Simulation summary

Formula & Symmetry & Case & Method & Remark & Result \\
\hline
PtCo$_{2}$ & C2/m & (100)-oriented surface, film thickness 11.6 Å & PBEsol & - & theoretical energy band gap 0.00 eV \\
Al$_{2}$Cu$_{4}$Y & I4/mmm & substitutional Au on the Cu site, site fraction 1/16 & mBEEF & - & electronic DOS in a window of about ±0.4 eV centered on the Fermi energy 0.347 states/eV per atom \\
NbNi4P2 & P42/mnm & - & SOGGA & - & electronic DOS in a window of about ±0.4 eV centered on the Fermi energy 0.687 states/eV per atom \\
HfY$_{4}$N$_{5}$ & I4/m & (110)-oriented surface, film thickness 5.3 Å & PET-OMAD-S (machine-learned potential) & - & specific surface energy 1.75 J m⁻² \\
Sc$_{3}$AsTe$_{3}$ & P2$_{1}$/m & - & HSE12s & - & electronic DOS in a window of about ±0.4 eV centered on the Fermi energy 0.098 states/eV per atom \\
NiPtIr$_{2}$La$_{6}$ & R3 & substitutional Pd on the Pt site, site fraction 1/4 & HSE06 & - & electronic DOS in a window of about ±0.4 eV centered on the Fermi energy 0.609 states/eV per atom \\
Ga$_{4}$In$_{2}$P$_{3}$Sb$_{3}$ & P3m1 & neutral Sb-on-In antisite (next to 3 P and 1 Sb), vs. pure elements, 48 atoms/cell & optPBE-vdW & doubtful: it includes the strain energy of another functional's geometry & E$_{f}$ 1.95 eV \\
NiMnGe & Pnma & - & r²SCAN & - & E$_{form}$ -0.33 eV per atom \\
HfAu & P4/nmm & neutral interstitial O, vs. pure elements, 32 atoms/cell & HSE06 & doubtful: it includes the strain energy of another functional's geometry & E$_{f}$ -4.93 eV \\
GaMnB & Cmmm & (110)-oriented surface, film thickness 8.3 Å & HSEsol & doubtful: it includes the strain energy of another functional's geometry & specific surface energy 0.93 J m⁻² \\
InScGaN$_{3}$ & Cc & - & vdW-DF-cx & - & theoretical energy band gap 1.93 eV \\
SnRuCe & C2/m & (001)-oriented surface, film thickness 4.8 Å & SevenNet-l3i5 (machine-learned potential) & - & specific surface energy 0.81 J m⁻² \\